DFT results

Calculations on orthorhombic SrSnO3 in C2221, no. 20 with r2SCAN yield an effective electron mass in the b direction of 0.33 mₑ, an electron m* (∥ c) of 0.34 mₑ and an electron effective mass along a of 0.35 mₑ.
With r2SCAN, we obtain for CaPuO2Br in P21/m an effective electron mass in the b direction of 1.9 mₑ.
Calculations on monoclinic CsNaLiAs in P21/m, no. 11 with r²SCAN+rVV10 yield an effective electron mass at 19° to the [101] direction of 0.17 mₑ, an effective electron mass at 15° to the [10−1] direction of 0.23 mₑ and an effective electron mass in the b direction of 0.25 mₑ.
With r2SCAN, we obtain for orthorhombic Ho2Cu2O5 in Pna21, no. 33 an effective electron mass in the b direction of 5.2 mₑ and an electron effective mass along a of 8.5 mₑ.
With r2SCAN, we obtain for Ba3SrRu2O9 in P-3m1 an effective mass of electrons in the (001) plane of 1.7 mₑ and an electron m* (∥ c) of 5.5 mₑ.
With r²SCAN+U+rVV10, we obtain for Mn3TiO8 in R-3m an effective mass of electrons in the (001) plane of 1.1 mₑ.
Experimentally, Zn2SnO4 (Fd-3m) has an electron mass of 0.23 m_e. Calculations on inverse spinel Zn2SnO4 in Imma, no. 74 with r2SCAN yield an electron m* (∥ c) of 0.25 mₑ, an effective electron mass in the b direction of 0.25 mₑ and an electron effective mass along a of 0.25 mₑ.
Calculations on monoclinic SrCa(O2)2 in C2/m, no. 12 with r2SCAN yield a m_e* (32° from [100]) of 0.34 mₑ, an electron effective mass m_e* at 32° from the (001) normal of 1.0 mₑ and an effective electron mass in the b direction of 27 mₑ.
With r²SCAN+U, we obtain for monoclinic MgFeGa4O8 in Cm, no. 8 an electron effective mass m_e* at 6° from the (001) normal of 0.27 mₑ and an electron mass transverse to that direction of 0.28 mₑ.
With r2SCAN, we obtain for orthorhombic BaTi3Nb4O17 in Cmcm, no. 63 an effective electron mass in the b direction of 0.95 mₑ, an electron effective mass along a of 2.1 mₑ and an electron m* (∥ c) of 46 mₑ.
Calculations on Cs3Ca2MgCl9 in P-3m1 with r²SCAN+rVV10 yield an effective mass of electrons in the (001) plane of 0.91 mₑ and an electron m* (∥ c) of 0.93 mₑ.
Calculations on triclinic K3BiO4 in P-1, no. 2 with r2SCAN yield an effective electron mass at 4° to the [111] direction of 0.62 mₑ, a m_e* (22° from [100]) of 0.71 mₑ and an effective electron mass at 17° to the [01−1] direction of 0.76 mₑ.
Calculations on monoclinic Sr2GeTe2S2 in P21/m, no. 11 with r²SCAN+rVV10 yield an electron m* (∥ c) of 0.14 mₑ, an effective electron mass in the b direction of 0.95 mₑ and an effective mass of electrons normal to the (100) plane of 1.4 mₑ.
With r2SCAN, we obtain for Bi2Pd3O8 in C2/m an electron effective mass m_e* at 11° from the (001) normal of 0.63 mₑ, a m_e* (11° from [100]) of 1.2 mₑ and an effective electron mass in the b direction of 1.6 mₑ.
With r2SCAN, we obtain for triclinic CsLiN2H4S2O6 in P-1, no. 2 an effective electron mass at 16° to the [1−11] direction of 0.52 mₑ, an effective electron mass at 27° to the [110] direction of 0.54 mₑ and an effective electron mass at 13° to the [1−1−1] direction of 0.56 mₑ.
With r2SCAN, we obtain for monoclinic BiMgGa2O6 in C2/c, no. 15 an effective electron mass in the b direction of 0.84 mₑ, an effective electron mass at 15° to the [101] direction of 1.4 mₑ and an effective electron mass at 17° to the [10−1] direction of 2.1 mₑ.
With r²SCAN+rVV10, we obtain for orthorhombic BaIn2Te2Se2 in Cccm, no. 66 an electron effective mass along a of 0.27 mₑ, an electron m* (∥ c) of 0.35 mₑ and an effective electron mass in the b direction of 0.89 mₑ.
Calculations on monoclinic MgWO4 in P2/c, no. 13 with r2SCAN yield an electron effective mass at 11° from the c axis of 1.7 mₑ, an effective electron mass in the b direction of 2.6 mₑ and a m_e* (11° from a*) of 3.0 mₑ.
Calculations on Ba5SnTe6 in C2/m with r²SCAN+rVV10 yield a m_e* (17° from [100]) of 0.40 mₑ and an electron mass transverse to that direction of 0.42 mₑ.
Calculations on rhombohedral Na3PbF6 in R3, no. 146 with r2SCAN yield an effective mass of electrons in the (001) plane of 3.6 mₑ and an electron m* (∥ c) of 2.8 mₑ.
Calculations on orthorhombic CaAg2HfF8 in Pmmm, no. 47 with r2SCAN yield an effective electron mass in the b direction of 0.53 mₑ, an electron m* (∥ c) of 0.63 mₑ and an electron effective mass along a of 0.66 mₑ.
Calculations on monoclinic Rb3MoF6 in P21/c, no. 14 with r²SCAN+U yield a m_e* (16° from a*) of 0.52 mₑ and an electron mass transverse to that direction of 0.53 mₑ.
Calculations on KMo2O6F in C2/c with r2SCAN yield an electron effective mass at 4° from the c axis of 2.4 mₑ, an effective electron mass in the b direction of 3.1 mₑ and a m_e* (4° from a*) of 37 mₑ.
With r²SCAN+rVV10, we obtain for monoclinic Sm2(Se2O5)2(SeO3) in P21/c, no. 14 a m_e* (11° from [100]) of 3.0 mₑ, an electron effective mass m_e* at 11° from the (001) normal of 5.1 mₑ and an effective electron mass in the b direction of 9.2 mₑ.